| formula | system | functional | remark | result |
|---|---|---|---|---|
| clean (110) facet of Mo | reaction RuO4 → Ru* + O* + O* + O* + O*, surface cell area 1.12 nm² | r2SCAN+rVV10 | - | Bader charge on the reacting Mo atom in the transition state 0.44 e; Bader charge on the reacting Ru atom in the transition state 1.78 e |
| amorphous SiO2 with 4.1×10¹⁴ OH/cm² | reaction O-H* + MoCl5 → O-MoCl4* + HCl at a full inhibitor layer of butyltrihydroxysilane (bound by Si(nBu)(OH)3 + H* → SiC4H11O2* + H2O; 2.8 per nm²), less one molecule per cell,, surface cell area 1.45 nm² | r2SCAN+rVV10 | one patch of a glass that a learned potential made; the slab has a lower form | Bader charge on the reacting Mo atom in the transition state 2.25 e; Bader charge on the reacting Cl atom in the transition state -0.60 e |